DFT results

Q: What does transition-state theory on r2SCAN+rVV10 (no better than guessing on published processes) give for the initial uptake of HfCl4 after the inhibitor CF3COOH (100 Pa; a layer with a one-molecule gap in each cell wherever it stays) on bare W(110) against amorphous Si3N4 having 4.3 NH2 and 4.3 NH sites per nm² (precursor gas at 10 Pa) (remark: this method missed its lab check on sticking probabilities; first steps on ideal surfaces, not a film's selectivity; one patch of a glass that a learned potential made; the limits are for a further step that takes 1 s or no time; the slab has a lower form; this approach missed its lab check on selectivity; uptake on Si3N4 may be too high; uptake on W(110) is rough)?
A: The lower bound on the base-10 logarithm of the uptake rate on W(110) relative to Si3N4 at 350 °C is 2.5 and the log10(uptake rate on W(110) / uptake rate on Si3N4) at 350 °C, upper limit is 3.7.